* Si(111), with one H on each top Si atom, then modified (added HF: 2.6 per nm²), recoil ejection of Si2HF3 from the surface, kick along the outward normal to the group Si2HF3 as a whole, which has 2 Si-Si bonds to the surface and whose Si lies 2.96 Å below the highest atom, 1.15 nm² cell at 0 K: r²SCAN molecular dynamics (remark: not checked against measurements; it's so stretched that it may come apart) outward kinetic energy left to the Si2HF3 once it has escaped (estimated after a recoil of 15.97 eV) 7.05 eV
* Ru(0001) (clean), band of the antisymmetric W-F stretch of F bonded to Ru and W (the higher in wavenumber of 2 such; one mode per cell) at the reacting site before the step WF5* → WF4* + F* (earlier: WF6 dissociates at its bond to F), 1.0 nm² cell: r²SCAN+rVV10 (remark: not checked against measurements) infrared intensity (per cell, field normal to the surface) 0.0 km/mol
* gaseous Si(SiH3)F3, name: trifluoro(silyl)silane: binary-encounter-Bethe (BEB) theory on G0W0 levels//ωB97X-D3(BJ) (remark: not checked against measurements) electron-impact ionization rate coefficient (Maxwellian electrons, kT = 2 eV) 7.3e-17 m³/s, electron-impact ionization rate coefficient (Maxwellian electrons, kT = 3 eV) 9e-16 m³/s, electron-impact ionization rate coefficient (Maxwellian electrons, kT = 5 eV) 8.1e-15 m³/s, electron-impact ionization rate coefficient (Maxwellian electrons, kT = 10 eV) 5.3e-14 m³/s
* elementary dissociation Al(N(CH₃)₂)2* → Al(N(CH₃)₂)* + N(CH₃)₂* on NiAl(100) terminated by Al: optB88-vdW//rev-vdW-DF2 (remark: this method puts whole depositions too far uphill) reaction energy (each species adsorbed separately) -0.14 eV
* (Zn, Ti)-codoped w-AlN with Zn on 16.7% and Ti on 16.7% of cation sites, (0001) film at -3% biaxial strain, one quasi-random Al32Zn8Ti8N48 cell, uniform polarization reversal through the layered hexagonal structure: LDA (remark: not checked against measurements) switching barrier 542.8 meV per formula unit, energy of the reversed state relative to the start, with the dopants left in place -2.0 meV per formula unit, spontaneous polarization (half the charge switched along c) 146.0 μC/cm²
* NiSi (Pnma, #62), aluminum–nitrogen pair, where aluminum replaces silicon and nitrogen is displaced from the center of a vacant nickel site,, MnP type structure, 96-site supercell, 1.90 Å apart, on lattice sites 2.26 Å apart, sharing 1 host neighbour, N beside 2 Si and 1 Ni: r2SCAN shortest N-Si distance 1.79 Å, displacement of N off the lattice site 1.01 Å
* Rh(111) (clean), band of the scissor of NH2 bonded to N and Rh (one mode per cell) at the reacting site after the step N2H4 → NHNH2* + H* (N2H4 dissociates at a bond to H), 1.0 nm² cell: rev-vdW-DF2 (remark: not checked against measurements; the product may have lower forms) infrared intensity (per cell, field normal to the surface) 16 km/mol
* orthorhombic perovskite PbZrO₃ (Pbam, #55), Mn_Zr center: r2SCAN distance from the Mn atom to its nearest neighbour, O (charge -2) 2.07 Å, displacement of the Mn atom from the lattice site (charge -2) 0.11 Å
* Lu-doped polar orthorhombic HfO₂ (Pca2₁) with Lu on 6.25% of cation sites and charge-compensating vacancies on 1.56% of O sites, (111) film at -2% biaxial strain, one quasi-random Hf30Lu2O63 cell, single domain, axis 1 the long one and 3 along the polarization as counted from fluorite: r²SCAN+rVV10 (remark: not checked against measurements) elastic constant C11 437 GPa, elastic constant C22 417 GPa, elastic constant C33 408 GPa, elastic constant C23 144 GPa, elastic constant C13 145 GPa, elastic constant C12 185 GPa
* the reaction 10/3 Al(CH3CH(CH2)CH3)3(g) + RuCl4(g) → RuAl2(s) + 4/3 AlCl3(g) + 10 CH3C(CH2)CH3(g) + 5 H2(g): ωB97M-V with measured sublimation enthalpies and rev-vdW-DF2's formation energy of the solid (remark: this method missed its lab check) reaction enthalpy at 298 K -2.27 eV
* NbAl3 (I4/mmm), Bi migration by the vacancy mechanism, on Al's site, paired with a vacancy of Al, rich limits set by the pure elements or spontaneous vacancies, ignoring other compounds: optB86b-vdW on r²SCAN geometries (remark: the same calculation in r2SCAN missed its lab check; diffusion in real samples may be far faster) activation energy of diffusion with equilibrium vacancies (Nb-rich) 1.80 eV, activation energy of diffusion with equilibrium vacancies (Al-rich) 2.36 eV
* Hf₀.₅Zr₀.₅O₂ (orthorhombic) between two W(001) contacts, Hf atom (bonded to 4 O at 2.08 to 2.29 Å and 2 W at 3.04 to 3.12 Å; 2.2 Å from the defect's centre; 2.4 Å into the orthorhombic Hf0.5Zr0.5O2 from the electrode's outer plane that the polarization points towards) at an O vacancy (2.0 Å into the orthorhombic Hf0.5Zr0.5O2 from the electrode's outer plane that the polarization points towards) in a stack: PBEsol ΔSCF on r²SCAN geometries (remark: atoms' shifts narrowly missed their lab check; one small model of the interface; without the defect, a final state screened by an electron from the metal, up to 1 eV under the poorly screened one; a final state screened by an electron from the metal, up to 1 eV under the poorly screened one; the frozen core made Hf's shifts 21% too large in test molecules) core-level Hf 4f binding-energy shift (relative to the same atom without the defect) -0.40 eV, initial-state part of the Hf 4f shift (relative to the same atom without the defect) -0.12 eV, final-state (screening) part of the Hf 4f shift (relative to the same atom without the defect) -0.28 eV